First-principles data

| crystal | system | method | remark | result |
|---|---|---|---|---|
| otherwise H-terminated Si(110) | band of the bend of SiH bonded to three Si (2 modes per cell) at the reacting site after the step SiH2CH3* → SiH* + CH4(g) (at two bonded surface atoms (Si-SiH2CH3 and Si-H)), 1.3 nm² cell | GGA-PBEsol | not checked against measurements; the product may have lower forms; rough, from few k-points | infrared intensity (per cell, summed over both in-plane directions) 310 km/mol |
| α-cristobalite SiO2(101) with 4.9 single silanols per nm² | band of the antisymmetric Si-O stretch of O bonded to two Si (one mode per cell) at the reacting site after the step O-H* + Si(nPr)Cl3 → O-SiCl3* + C3H8, 1.6 nm² cell | GGA-PBEsol | not checked against measurements; the product may have lower forms | infrared intensity (per cell, field normal to the surface) 340 km/mol |
| otherwise H-covered 3C-SiC(001)-2×1 | band of the Si-H stretch of SiH bonded to two C and Si (one mode per cell) at the reacting site after the step C2H2(g) → C2H2* (at the two atoms of one dimer (bare Si and bare Si)), 1.5 nm² cell | GGA-PBEsol | not checked against measurements; the product may have lower forms; rough, from few k-points | infrared intensity (per cell, summed over both in-plane directions) 120 km/mol |
| hydroxylated alpha-Al2O3 (0001) carrying 15.3 × 10¹⁴ bridging OH/cm² | band of the Al-O stretch of OH bonded to two Al (mixed with the bend of OH bonded to two Al; motion of the slab's own bonds; 5 modes per cell) at the reacting site before the step O-H* + O-HfCl3* → (O)2HfCl2* + HCl (earlier: HfCl4 binds at O-H and loses Cl as HCl), 1.4 nm² cell | r2SCAN+rVV10 | not checked against measurements; less sure, as it couples to atoms that were held | infrared intensity (per cell, field normal to the surface) 25 km/mol |
| (0001)-oriented β-Si3N4 with 6.0 NH2 and 6.0 NH surface species per nm² | band of the symmetric N-H stretch of hydrogen-bonded NH2 bonded to Si (the higher in wavenumber of 2 such; 2 modes per cell) at the reacting site after the step N-MoF5* + N2H4 → N-MoF4(NHNH2)* + HF (earlier: MoF6 binds at N-H and loses F as HF; one surface proton had also moved), 1.5 nm² cell | r2SCAN+rVV10 | not checked against measurements; the product may have lower forms | infrared intensity (per cell, field normal to the surface) 22 km/mol |
| AlN(10-10), with one NH2 on each top Al and one H on each top N | band of the antisymmetric N-C stretch of CH3 bonded to N (mixed with the skeletal bend at Hf bonded to five N; 2 modes per cell) at the reacting site after the step N-H* + Hf(NMe2)4 → N-Hf(NMe2)3* + HNMe2, 0.9 nm² cell | GGA-PBEsol | not checked against measurements; the product may have lower forms | infrared intensity (per cell, field normal to the surface) 17 km/mol |
| hydrogen-covered (100) face of Si0.5Ge0.5 (2×1 phase, one H bound to each dimer atom) | band of the antisymmetric C-H stretch of CH3 bonded to Si (6 modes per cell) at the reacting site after the step Si-H* + SiMe3(NMe2) → Si-SiMe3* + HNMe2, 1.2 nm² cell | GGA-PBEsol | not checked against measurements; one random arrangement of the alloy; the product may have lower forms | infrared intensity (per cell, field normal to the surface) 7.9 km/mol |
| otherwise clean GaN(10-10) | band of the Ga-H stretch of GaH bonded to three N (one mode per cell) at the reacting site before the step H* + H* → H2(g) (at two bonded surface atoms (Ga-H and N-H)), 1.3 nm² cell | r2SCAN+rVV10 | not checked against measurements | infrared intensity (per cell, field normal to the surface) 56 km/mol |
| hydroxylated monoclinic HfO2(001), with 7.6 bridging OH per nm² | band of the O-H stretch of OH bonded to two Hf (4 modes per cell) at the reacting site before the step O-H* + HfCl4 → O-HfCl3* + HCl, 1.1 nm² cell | r2SCAN+rVV10 | not checked against measurements | infrared intensity (per cell, field normal to the surface) 44 km/mol |
| OH-terminated amorphous InGaZnO4 (6.9 OH nm⁻²) | band of the bend of OH bonded to Ga and In (the 3rd highest in wavenumber of 3 such; 2 modes per cell), 1.2 nm² cell | GGA-PBEsol | not checked against measurements; one small patch, and a learned potential made the glass | infrared intensity (per cell, field normal to the surface) 10 km/mol |